molybdenum monoxide in P-3m1, trigonal / r²SCAN / D_calc: 7.19 g/cm³ / signed distance to the hull of all other phases (positive above): 210 meV atom⁻¹ / atomization energy per atom: 5.61 eV/atom / DOS at EF: 0.21 per eV per atom
GaS2 in P-4m2, tetragonal / r²SCAN+rVV10 / average volume per atom: 23 Å³ per atom
AlRhZrO5 in Pca2_1, orthorhombic / the learned potential PET-MAD, at its own relaxed structure and not DFT's / MLIP-relaxed volume: 11.00 Å³ per atom / MLFF-predicted E_form after MLFF relaxation: -2.631 eV/atom / ML-potential decomposition energy (negative if stable, all structures relaxed with the same potential): 94 meV atom⁻¹
PrZrCl7 in Pc / r²SCAN+rVV10 / formation enthalpy: -2.4 eV/atom
Fe3Co2Ir in P-3m1, trigonal / r²SCAN+rVV10 / D_calc: 10.86 g/cm³ / atomization energy per atom: 5.58 eV/atom / DOS at EF: 0.554 per eV per atom
CuMgNiO4 in P-1 / r²SCAN+U / D_calc: 5.01 g/cm³ / signed distance to the hull of all other phases (positive above): 46 meV atom⁻¹
BPSe3 in P-3 / r²SCAN+rVV10 / magnetic moment: 0.0 μB/atom
NiOsO3(OH) in Pm, monoclinic / r²SCAN+U / magnetic moment: 0.1 μB/atom